The reaction O-H* + Sn(NMe2)4 → O-Sn(NMe2)3* + HNMe2 (first ligand exchange) on anatase TiO2(001) surface hydroxylated with 4.7 singly coordinated (terminal) OH per nm² (1.28 nm² supercell) was studied in transition-state theory on HSE06-D3(BJ)//r²SCAN+rVV10 (remark: r2SCAN+rVV10 missed its lab check on barriers; a barrierless path may exist; a higher saddle may lie on the way; the saddle covers only a later part of the step), where its log10(k/s⁻¹) from the start of the reaction path at 100 °C equals 12.0.
The etch step (*O)Si(CH3)3 + HF(g) + H2O(g) → *OH + H2O(g) + SiF(CH3)3(g) (HF breaking the last Si-O back bond, with H2O as the proton's relay) on tetragonal α-cristobalite SiO2(101) slab covered by 2.4 OSi(CH3)3 and 2.4 OH per nm² (1.63 nm² supercell) was studied in transition-state theory on ωB97M-V//r²SCAN+rVV10 (remark: r2SCAN+rVV10 missed its lab check on barriers), where its log10 k_ads→TS (s⁻¹) at 25 °C, adsorbed state as reactant equals -16.8, its log10 k_ads→TS (s⁻¹) at 250 °C, adsorbed state as reactant equals -4.6 and its log10 k_ads→TS (s⁻¹) at 600 °C, adsorbed state as reactant equals 1.9.
Within transition-state theory on r²SCAN+rVV10, the reaction PH* → P* + H* (decomposition of an adsorbed fragment; the group's H moves to a surface Ge atom that is two bonds from its site) bridging the two atoms of one dimer (Ge and Ge) on Ge(001)-(2×1), bare except at the reaction site (2.56 nm² supercell) (remark: this method missed its lab check on barriers; other bonds change too; the surface rearranged as it relaxed) is found to have a log10(k/s⁻¹) at 300 °C of 2.7, a log10(k/s⁻¹) at 400 °C of 4.3 and a log10(k/s⁻¹) at 500 °C of 5.4.
Within transition-state theory on ωB97M-V//r²SCAN+rVV10, the reaction O-H* + SbCl3 → O-SbCl2* + HCl (first ligand exchange) on (0001)-oriented α-Al2O3 with a hydroxylated surface, 15.3 bridge-bonded OH per nm² (1.37 nm² supercell) (remark: r2SCAN+rVV10 missed its lab check on barriers; a higher saddle may lie on the way) is found to have a log10 k_ads→TS (k in s⁻¹) at 400 °C of 5.9.